Computed values

1. MoSi2 [I4/mmm, tetragonal], S on Si's site at the stacking fault on (110), with a shift of 1/4[1-11]: DFT (r2SCAN) QTAIM charge of S in the site adjacent to the fault plane -0.90 e, d_min(S–X) at the site nearest the fault plane, X = any neighboring atom 2.488 Å, net atomic charge of S from Bader analysis, far from the fault -0.88 e, S nearest-neighbour distance far from the fault plane 2.545 Å, relaxation volume far from the fault 1.0 Å³
2. bare Rh(111), S atom (in OS; bonded to O, and to 3 Rh of the surface) of reacted SOCl2 (split into OS (on Rh) and 2 × Cl (on Rh)), coverage 1.01 per nm²: r²SCAN on r²SCAN+rVV10 geometries (remark: other products may be lower) ground-state q_Bader(S) 0.95 e, QTAIM charge of S in the presence of the core hole, including the hole's charge 0.58 e, extra electrons in the adsorbate's Bader volumes with the core hole relative to the ground state (overestimate of charge transfer) 1.12
3. (0001) face of beta-Si3N4 bearing 6.0 NH2 and 6.0 NH species per square nanometre, S atom (bonded to N of the surface; accepting 2 H bonds from N) of adsorbed atomic S, coverage 0.67 per nm²: r²SCAN on r²SCAN+rVV10 geometries (remark: at best metastable, as a reacted form is lower) ground-state q_Bader(S) -0.31 e, QTAIM charge of S in the presence of the core hole, including the hole's charge 0.09 e, extra electrons in the adsorbate's Bader volumes with the core hole relative to the ground state (overestimate of charge transfer) 0.59
4. NiAl(110) (clean surface), S atom (in OS; bonded to O, and to Ni and Al of the surface) of reacted SOCl2 (split into OS (on Al and Ni) and 2 × Cl (on Al and Ni)), coverage 1.08 per nm²: r²SCAN on r²SCAN+rVV10 geometries (remark: other products may be lower) ground-state q_Bader(S) 0.00 e, QTAIM charge of S in the presence of the core hole, including the hole's charge -0.03 e, extra electrons in the adsorbate's Bader volumes with the core hole relative to the ground state (overestimate of charge transfer) 0.77
5. GaAs [F-43m], S on As's site at the coherent twin boundary on (111), a rotation twin, charge +1: r²SCAN (VASP) QTAIM charge of S in the site adjacent to the fault plane -0.9 e, minimum S–Ga separation for the site nearest the fault plane 2.489 Å, S off-site displacement (site nearest the fault plane) 0.01 Å, net atomic charge of S from Bader analysis, far from the fault -0.9 e, shortest nearest-neighbour distance d(S–Ga) at a site remote from the fault 2.489 Å, off-center displacement of S far from the fault 0.00 Å
6. pristine W(110), S atom (in C6H5S; bonded to C, and to 3 W of the surface) of reacted PhSH (split into C6H5S (on W) and H (on W)), coverage 0.88 per nm²: r²SCAN on r²SCAN+rVV10 geometries (remark: other products may be lower) ground-state q_Bader(S) -0.49 e, QTAIM charge of S in the presence of the core hole, including the hole's charge -0.44 e, extra electrons in the adsorbate's Bader volumes with the core hole relative to the ground state (overestimate of charge transfer) 0.83
7. hydroxylated α-Al2O3(0001), with 15.3 bridging OH per nm², S atom (bonded to O of the surface; accepting 2 H bonds from O) of adsorbed atomic S, coverage 0.73 per nm²: r²SCAN on r²SCAN+rVV10 geometries (remark: less sure, as electrons probably drifted into a level that the hole pulls down) QTAIM charge of S in the presence of the core hole, including the hole's charge 0.18 e, extra electrons in the adsorbate's Bader volumes with the core hole relative to the ground state (overestimate of charge transfer) 0.60
8. zinc-blende ZnS(110), with one H2S for each top Zn, a third of them split into SH and H, surface S atom (bonded to H and Zn, and to Hf of the adsorbate; 0.3 Å below the adsorbate-free surface's top heavy atom; one of 2 alike) beside the adsorbed product of the step S-H* + HfCl4 → S-HfCl3* + HCl, coverage 0.82 per nm²: r²SCAN on r²SCAN+rVV10 geometries (remark: the surface is metastable, as it has a lower form; the product may have lower forms) ground-state q_Bader(S) -0.53 e, QTAIM charge of S in the presence of the core hole, including the hole's charge -0.36 e, full span of initial-state S 2p3/2 XPS shifts within the set of like atoms (highest − lowest) 0.12 eV
9. pristine Co(0001), S atom (bonded to H and C, and to 2 Co of the surface) of intact adsorbed EtSH, coverage 1.19 per nm²: r²SCAN on r²SCAN+rVV10 geometries (remark: at best metastable, as a reacted form is lower) ground-state q_Bader(S) -0.09 e, QTAIM charge of S in the presence of the core hole, including the hole's charge -0.26 e, extra electrons in the adsorbate's Bader volumes with the core hole relative to the ground state (overestimate of charge transfer) 0.76
10. Cu [Fm-3m, cubic], S on Cu's site at the top of the slip by 1/6[11-2] on (111): DFT (r2SCAN) QTAIM charge of S in the site adjacent to the fault plane -0.75 e, d_min(S–X) at the site nearest the fault plane, X = any neighboring atom 2.497 Å, net atomic charge of S from Bader analysis, far from the fault -0.75 e, S nearest-neighbour distance far from the fault plane 2.557 Å, relaxation volume far from the fault 4.0 Å³
11. low-cristobalite SiO2 (101) facet terminated by single silanols at 4.9/nm², S atom (in Cl3HMoS; bonded to H and Mo) of the adsorbed product of the step O-MoCl4* + H2S → O-MoCl3(SH)* + HCl (earlier: MoCl5 binds at O-H and loses Cl as HCl), coverage 0.61 per nm²: r²SCAN on r²SCAN+rVV10 geometries (remark: the product may have lower forms) ground-state q_Bader(S) -0.24 e, QTAIM charge of S in the presence of the core hole, including the hole's charge -0.20 e, extra electrons in the adsorbate's Bader volumes with the core hole relative to the ground state (overestimate of charge transfer) 0.19
12. monoclinic HfO2 [P2_1/c, monoclinic], nitrogen atom occupying an oxygen lattice site next to a sulfur atom occupying an oxygen lattice site, charge -1, on the O site with 3 Hf at 2.04 to 2.14 Å and the O site with 4 Hf at 2.14 to 2.25 Å, atom: S with 5 Hf at 2.37 to 3.18 Å and 8 O at 2.67 to 3.01 Å, part of the defect: DFT (r2SCAN) S Bader charge q (ground state) -1.12 e
13. molybdenite (MoS2) [P6_3/mmc, hexagonal], phosphorus atom occupying a sulfur lattice site next to hydrogen in an interstitial position, 2H polytype, at the measured lattice, charge 0: DFT (r2SCAN) mean Bader charge on 5 S atoms at 4.9 Å from the defect centre -0.63 e
14. Mo [Im-3m, cubic], S trapped at a vacancy, S next to 13 Mo: DFT (r2SCAN) Bader charge on S -1.03 e, Bader atomic volume of sulfur 16.2 Å³
15. bare RuAl(110), S atom (bonded to H and C, and to 2 Ru of the surface) of intact adsorbed EtSH, coverage 1.00 per nm²: r²SCAN on r²SCAN+rVV10 geometries (remark: at best metastable, as a reacted form is lower) ground-state q_Bader(S) -0.06 e, QTAIM charge of S in the presence of the core hole, including the hole's charge -0.30 e, extra electrons in the adsorbate's Bader volumes with the core hole relative to the ground state (overestimate of charge transfer) 0.82
16. distorted, bare (100) slab of cubic TaN, S atom (in F2S; bonded to 2 F, and to Ta of the surface) of reacted SF6 (split into F2S (on Ta) and 4 × F (on Ta)), coverage 0.65 per nm²: r²SCAN on r²SCAN+rVV10 geometries (remark: the thin slab distorts; the surface is metastable, as it has a lower form; other products may be lower) ground-state q_Bader(S) 1.32 e, QTAIM charge of S in the presence of the core hole, including the hole's charge 0.88 e, extra electrons in the adsorbate's Bader volumes with the core hole relative to the ground state (overestimate of charge transfer) 1.06
17. Ru [P63/mmc], S on Ru's site at the I2 stacking fault on (0001): DFT (r2SCAN) QTAIM charge of S in the site adjacent to the fault plane -0.58 e, d_min(S–X) at the site nearest the fault plane, X = any neighboring atom 2.346 Å, net atomic charge of S from Bader analysis, far from the fault -0.56 e, S nearest-neighbour distance far from the fault plane 2.386 Å, relaxation volume far from the fault 1.6 Å³
18. TiAl [P4/mmm, tetragonal], S trapped at a vacancy of Ti, S next to 4 Ti and 8 Al: DFT (r2SCAN) (remark: run without spin, though r2SCAN would give the crystal moments) Bader charge on S -1.46 e, Bader atomic volume of sulfur 19.9 Å³
19. bare CoSi2(111), ending in a Si-Co-Si trilayer, S atom (in FS; bonded to F, and to Si and Co of the surface) of reacted SF4 (split into FS (on Co and Si) and 3 × F (on Si)), coverage 0.91 per nm²: r²SCAN on r²SCAN+rVV10 geometries (remark: other products may be lower) ground-state q_Bader(S) 0.04 e, QTAIM charge of S in the presence of the core hole, including the hole's charge -0.06 e, extra electrons in the adsorbate's Bader volumes with the core hole relative to the ground state (overestimate of charge transfer) 0.95
20. Si(100)-(2×1), with one H on each dimer atom, S atom (in O2S; bonded to 2 O, and to Si of the surface) of reacted SO2 (inserted into a surface Si-Si bond), coverage 0.85 per nm²: r²SCAN on r²SCAN+rVV10 geometries (remark: other products may be lower; less sure, as electrons probably drifted into a level that the hole pulls down) QTAIM charge of S in the presence of the core hole, including the hole's charge 1.04 e, extra electrons in the adsorbate's Bader volumes with the core hole relative to the ground state (overestimate of charge transfer) 0.49
21. 2H-WS2, vacant sulfur site next to a vacant tungsten site, 2H polytype, at the measured lattice, charge 0, atom: S with 3 W at 2.35 to 2.43 Å, 3.1 Å from the defect: DFT (r2SCAN) S Bader charge q (ground state) -0.67 e, defect-induced change in the Bader charge on sulfur 0.01 e
22. AlP [F-43m, cubic], S on P's site at the intrinsic stacking fault on (111), charge +1: r²SCAN (VASP) QTAIM charge of S in the site adjacent to the fault plane -1.6 e, minimum S–Al separation for the site nearest the fault plane 2.439 Å, S off-site displacement (site nearest the fault plane) 0.00 Å, net atomic charge of S from Bader analysis, far from the fault -1.6 e, shortest nearest-neighbour distance d(S–Al) at a site remote from the fault 2.437 Å, off-center displacement of S far from the fault 0.00 Å
23. CoAl [Pm-3m, cubic], sulfur diffusing interstitially, at the highest saddle for diffusion in three dimensions, S next to 2 Co and 3 Al: DFT (r2SCAN) (remark: run without spin, though r2SCAN would give the crystal moments) Bader charge on S -1.62 e, Bader atomic volume of sulfur 15.5 Å³
24. GaP [F-43m], S on P's site at the coherent twin boundary on (111), a rotation twin, charge +1: r²SCAN (VASP) QTAIM charge of S in the site adjacent to the fault plane -0.9 e, minimum S–Ga separation for the site nearest the fault plane 2.457 Å, S off-site displacement (site nearest the fault plane) 0.00 Å, net atomic charge of S from Bader analysis, far from the fault -0.9 e, shortest nearest-neighbour distance d(S–Ga) at a site remote from the fault 2.457 Å, off-center displacement of S far from the fault 0.00 Å